DFT results

Task: estimate the DFT-PBE result for the (0001) facet of hcp Pb (8.7 Å film).
Answer: specific surface energy 0.34 J m-2
Experimentally, Pb (Fm-3m) has a mean surface energy of 0.62 J/m² (high temperature, near melting point).

Q: What does PBE+D3(BJ) give for an isolated sheet of HfTe2 in P-3m1 (2 layers)?
A: The energy of cleavage is 0.54 J m-2.

Task: estimate the DFT (LDA) result for the (11-20) facet of MoP in P-6m2 (6.5 Å film).
Answer: density of states within about 0.2 eV of the Fermi energy 0.777 states/eV per atom

Task: estimate the DFT-PBEsol result for Ag2InAlSe4 in I-4.
Answer: cell length a 5.986 angstrom, c lattice constant 11.46 angstrom, crystallographic density D_x 5.448 g/cm³, avg. NN distance r_NN 2.483 angstrom and shortest interatomic distance 2.408 angstrom

Task: estimate the rSCAN result for Sr2AlNbO6 in P4/mmm (remark: doubtful).
Answer: harmonic average of the effective mass of holes over crystal directions 1.374 m_0

Task: estimate the RPBE result for the (11-20) facet of ZrTiCS in R3m (5.0 Å film).
Answer: workfunction 3.43 eV

Q: What does DFT-PBE give for the (11-20) facet of rhombohedral Sb in R-3m (13.1 Å film)?
A: The workfunction is 4.29 eV.
Experiment gives Sb (R-3m) a work function of 4.56 eV (mean of literature values, surface cleanliness less certain).

Q: What does r2SCAN+D3(BJ) give for an isolated sheet of ordered Sn0.75Ge0.25Se2 in P2/m (1 layer)?
A: The valence band maximum below the vacuum level is 6.18 eV.